Hg4CdSTe4 [Imm2, no. 44], (100) face, 4.5 Å film | GAM (remark: doubtful: it includes the strain energy of another functional's geometry) | surface energy γ: 0.07 J/m^2
SnSb2Te4 [R-3m, no. 166], platinum dopant on a tin site, 1 in 4 | MS1 | calculated HOMO-LUMO energy gap ΔE_HL: 0.000 eV
CaBiS2Br [C2/m], As substituting for S (4-fold site), 1 in 12 | r2SCAN+D3(BJ)-ATM | net spin magnetization integrated over the cell: 1 μ_B | highest spin moment of any atom: 0.537 μ_B
AgNaO [Cmme, no. 67], magnesium dopant on a silver site, 1 in 8 | HSE06 hybrid DFT | calculated widest band gap in the vicinity of the Fermi level: 1.689 eV | calculated HOMO-LUMO energy gap ΔE_HL: 0.000 eV
HfMoAs [P-62m] | DFT (PBEsol) | formation energy per atom: -0.73 eV atom⁻¹
thortveitite-type Sc2Ge2O7 [C2/m], W substituting for Ge, 1 in 6 | HSE06 hybrid DFT | calculated widest band gap in the vicinity of the Fermi level: 3.857 eV | calculated HOMO-LUMO energy gap ΔE_HL: 2.038 eV | net spin magnetization integrated over the cell: 2 μ_B
SnPtNb14 [Cmmm, no. 65], zirconium dopant on a niobium site (site 6 of 6), 3.57% Zr | r2SCAN meta-GGA | DOS near E_F (about ±0.4 eV): 0.978 states/eV per atom
CoScC2 [P4/nmm, no. 129], (100) face, 15.0 Å film | DFT (PBEsol) | DOS near E_F (about ±0.2 eV): 0.248 states/eV per atom